Calculated properties

Within HSE06, Ge on Al's site next to Hf on Al's site in wurtzite AlN (P63mc) (charge +1, spin 1/2, about C1 symmetry, nucleus: Al with 4 N at 1.87 to 1.90 Å, 3.15 Å from the atom with the most spin) (remark: this charge is never the stable one; the isotropic part lacks core polarization) is found to have an isotropic ²⁷Al HFCC of 18.4 MHz and a b(²⁷Al) = (A∥ − A_iso)/2 of 1.47 MHz.
Within PBEsol on HSE06 geometries, a Tc(Al) center in alpha-Al2O3 (R-3c, No. 167) (charge -1, spin 1/2, about C3 symmetry, nucleus: Al with 6 O at 1.87 to 1.98 Å, 2.65 Å from the atom with the most spin) (remark: the isotropic part lacks core polarization) is found to have an isotropic ²⁷Al HFCC of -2.66 MHz and a b(²⁷Al) = (A∥ − A_iso)/2 of 1.23 MHz.